Calculated properties

According to r2SCAN-D4//ωB97X-D3(BJ), the fragmentation of an isolated C3F6 molecule into C2F3⁻ and CF3 upon electron attachment (parent molecule: hexafluoropropene) (remark: not checked against measurements) has an E_th (thermochemical, 0 K) of 2.27 eV.

According to B2GP-PLYP-D3(BJ)//ωB97X-D3(BJ), the gas-phase dissociative electron attachment e⁻ + PH2Et → PH2⁻ + C2H5 (remark: not checked against measurements) has an E_th (thermochemical, 0 K) of 1.74 eV.

According to PBE0-D3(BJ)//ωB97X-D3(BJ), dissociative electron ionisation of isolated RuI(CO)4 (products: RuI(CO)3, CO⁺, 2 e⁻) (remark: not checked against measurements) has an E_th (thermochemical, 0 K) of 15.23 eV.

At the B2GP-PLYP-D3(BJ)//ωB97X-D3(BJ) level, the gas-phase dissociative ionization e⁻ + YH(NHMe)2 → Y(NHMe)2⁺ + H + 2 e⁻ (remark: not checked against measurements) shows an E_th (thermochemical, 0 K) of 8.23 eV.

According to B2GP-PLYP-D3(BJ)//ωB97X-D3(BJ), the gas-phase EI fragmentation HOF + e⁻ → [OH]⁺ + F + 2e⁻ (remark: not checked against measurements) has an E_th (thermochemical, 0 K) of 14.78 eV.

According to B2GP-PLYP-D3(BJ)//ωB97X-D3(BJ), the gas-phase dissociative electron attachment e⁻ + CHF2CN → CHF2 + CN⁻ (parent molecule: difluoroacetonitrile) (remark: not checked against measurements) has an E_th (thermochemical, 0 K) of 0.91 eV.

According to PBE0-D3(BJ)//ωB97X-D3(BJ), the gas-phase dissociative electron attachment e⁻ + NEtMe2 → CH2NMe2⁻ + CH3 (parent molecule: ethyldimethylamine) (remark: not checked against measurements) has an E_th (thermochemical, 0 K) of 3.74 eV.

According to PBE0-D3(BJ)//ωB97X-D3(BJ), the gas-phase dissociative ionization e⁻ + ZnMe(SiH3) → Zn(SiH3) + CH3⁺ + 2 e⁻ (remark: not checked against measurements) has an E_th (thermochemical, 0 K) of 12.90 eV.

At the CCSD(T)//ωB97X-D3(BJ) level, the gas-phase EI fragmentation SOF4 + e⁻ → [SF4]⁺ + O + 2e⁻ (remark: not checked against measurements) shows an E_th (thermochemical, 0 K) of 15.47 eV.

At the B2GP-PLYP-D3(BJ)//ωB97X-D3(BJ) level, the gas-phase dissociative ionization e⁻ + GeO(OH)2 → Ge(OH)2 + O⁺ + 2 e⁻ (remark: not checked against measurements) shows an E_th (thermochemical, 0 K) of 17.15 eV.

According to r2SCAN-D4//ωB97X-D3(BJ), the electron-induced heterolytic cleavage SF6 → SF5⁺ + F⁻ in the gas phase (remark: not checked against measurements) has an E_th (thermochemical, 0 K) of 10.72 eV.

According to CCSD(T)//ωB97X-D3(BJ), the gas-phase EI fragmentation SbHCl2 + e⁻ → [SbCl2]⁺ + H + 2e⁻ (remark: not checked against measurements) has an E_th (thermochemical, 0 K) of 10.89 eV.

At the r2SCAN-D4//ωB97X-D3(BJ) level, the electron-induced heterolytic cleavage BClBr → BBr⁺ + Cl⁻ in the gas phase (remark: not checked against measurements) shows an E_th (thermochemical, 0 K) of 9.71 eV.

At the PBE0-D3(BJ)//ωB97X-D3(BJ) level, the gas-phase dissociative electron attachment e⁻ + SiMe3(dmae) → SiMe3⁻ + dmae (dmae: 2-dimethylaminoethoxo) (remark: not checked against measurements) shows an E_th (thermochemical, 0 K) of 3.95 eV.

According to PBE0-D3(BJ)//ωB97X-D3(BJ), the gas-phase dissociative ionization e⁻ + SnH(OH)2 → Sn(OH)2 + H⁺ + 2 e⁻ (remark: not checked against measurements) has an E_th (thermochemical, 0 K) of 14.56 eV.

According to ωB97M-V//ωB97X-D3(BJ), the negative-ion formation pathway Li(OAc) + e⁻ → OAc⁻ + Li in the gas phase (remark: not checked against measurements) has an E_th (thermochemical, 0 K) of 2.04 eV.

At the CCSD(T)//ωB97X-D3(BJ) level, the gas-phase reaction e + SiH2(OSiH3) → SiH3O⁺ + SiH2⁻ + e (ion-pair formation, rearranged cation) (remark: not checked against measurements) shows an E_th (thermochemical, 0 K) of 9.58 eV.

At the CCSD(T)//ωB97X-D3(BJ) level, the gas-phase dissociative ionization e⁻ + NEt3 → CH3CH2N(CH2)CH2CH3⁺ + CH3 + 2 e⁻ (parent molecule: triethylamine) shows an E_th (thermochemical, 0 K) of 8.60 eV.

According to B2GP-PLYP-D3(BJ)//ωB97X-D3(BJ), the gas-phase dissociative ionization e⁻ + HfF4(thf) → HfF3(thf) + F⁺ + 2 e⁻ (thf: tetrahydrofuran) (remark: not checked against measurements) has an E_th (thermochemical, 0 K) of 24.39 eV.

At the ωB97M-V//ωB97X-D3(BJ) level, the gas-phase dissociative ionization e⁻ + SiMe(OEt)2 → SiMe(OEt)⁺ + OEt + 2 e⁻ (remark: not checked against measurements; a structure keeps a stray imaginary mode) shows an E_th (thermochemical, 0 K) of 10.95 eV.

At the CCSD(T)//ωB97X-D3(BJ) level, the gas-phase EI fragmentation SrCl2 + e⁻ → [SrCl]⁺ + Cl + 2e⁻ (remark: not checked against measurements) shows an E_th (thermochemical, 0 K) of 10.44 eV.

At the r2SCAN-D4//ωB97X-D3(BJ) level, the gas-phase dissociative ionization e⁻ + AlCl(AsH3) → AlCl⁺ + AsH3 + 2 e⁻ (remark: not checked against measurements) shows an E_th (thermochemical, 0 K) of 9.07 eV.

At the B2GP-PLYP-D3(BJ)//ωB97X-D3(BJ) level, the electron-induced heterolytic cleavage MoH2F → MoHF⁺ + H⁻ in the gas phase (remark: not checked against measurements) shows an E_th (thermochemical, 0 K) of 10.51 eV.

At the B2GP-PLYP-D3(BJ)//ωB97X-D3(BJ) level, the gas-phase ion-pair formation e⁻ + HfI3 → HfI2⁺ + I⁻ + e⁻ (remark: not checked against measurements) shows an E_th (thermochemical, 0 K) of 8.00 eV.

According to PBE0-D3(BJ)//ωB97X-D3(BJ), the appearance of Cd⁺ from gas-phase CdI under electron impact (co-products: I + 2 e⁻) (remark: not checked against measurements) has an E_th (thermochemical, 0 K) of 9.90 eV.

According to r2SCAN-D4//ωB97X-D3(BJ), the gas-phase dissociative ionization e⁻ + IrCp(CO) → IrCp + CO⁺ + 2 e⁻ (remark: not checked against measurements; a ground state's spin is unsure) has an E_th (thermochemical, 0 K) of 17.15 eV.

According to r2SCAN-D4//ωB97X-D3(BJ), the gas-phase dissociative ionization e⁻ + GaH3(CO) → GaH3⁺ (as loosely held pieces) + CO + 2 e⁻ (remark: not checked against measurements) has an E_th (thermochemical, 0 K) of 10.56 eV.

At the ωB97M-V//ωB97X-D3(BJ) level, the gas-phase dissociative ionization e⁻ + Ir(OMe)2 → Ir(OMe)⁺ + OCH3 + 2 e⁻ (remark: not checked against measurements; unsure, as CCSD(T) disagrees; a ground state's spin is unsure) shows an E_th (thermochemical, 0 K) of 11.71 eV.

According to ωB97M-V//ωB97X-D3(BJ), the electron-impact cleavage of gaseous [GaI3]2 into the monomer cation GaI3⁺, a neutral GaI3 monomer and 2 outgoing electrons (remark: not checked against measurements) has an E_th (thermochemical, 0 K) of 10.14 eV.

According to r2SCAN-D4//ωB97X-D3(BJ), the gas-phase dissociative ionization e⁻ + WCl5(SH) → WCl4(SH)⁺ (rearranged) + Cl + 2 e⁻ (remark: not checked against measurements) has an E_th (thermochemical, 0 K) of 10.10 eV.

According to r2SCAN-D4//ωB97X-D3(BJ), the gas-phase dissociative ionization e⁻ + YCl2(NEtMe) → YCl2 + NEtMe⁺ (rearranged) + 2 e⁻ (remark: not checked against measurements) has an E_th (thermochemical, 0 K) of 8.97 eV.

According to ωB97M-V//ωB97X-D3(BJ), the gas-phase ion-pair formation e⁻ + SiMe2(NCO) → SiMe(NCO)⁺ + CH3⁻ + e⁻ (remark: not checked against measurements) has an E_th (thermochemical, 0 K) of 10.54 eV.